First-principles data

Crystal & Space group & Method & Result \\
\hline
Zn$_{3}$Au$_{4}$Ag$_{2}$ & No. 12 & r2SCAN meta-GGA & unscreened Drude plasma energy 7.53 eV; minimum Drude plasma frequency over polarization directions 7.28 eV; plasmonic figure of merit −ε′/ε″ at 633 nm 2.2; solar-weighted absorptance of an optically thick sample 19 %; VLT (10 nm film) 37 %; spectral extent of optical hyperbolicity 0.00 eV \\
Ru$_{2}$FeW & No. 123 & r2SCAN meta-GGA & unscreened Drude plasma energy 4.92 eV; minimum Drude plasma frequency over polarization directions 4.53 eV; lowest plasmon energy 10.09 eV; solar-weighted absorptance of an optically thick sample 33 %; VLT (10 nm film) 9 %; spectral extent of optical hyperbolicity 0.00 eV \\
Au$_{2}$YSi & No. 63 & r2SCAN meta-GGA & unscreened Drude plasma energy 3.92 eV; minimum Drude plasma frequency over polarization directions 3.12 eV; lowest plasmon energy 13.14 eV; solar-weighted absorptance of an optically thick sample 48 %; VLT (10 nm film) 21 %; spectral extent of optical hyperbolicity 0.00 eV \\
Ni9PtGe2 & P4/mmm & r2SCAN meta-GGA & unscreened Drude plasma energy 3.40 eV; minimum Drude plasma frequency over polarization directions 3.01 eV; lowest plasmon energy 17.11 eV; plasmonic figure of merit −ε′/ε″ at 633 nm 0.53; solar-weighted absorptance of an optically thick sample 31 %; VLT (10 nm film) 21 % \\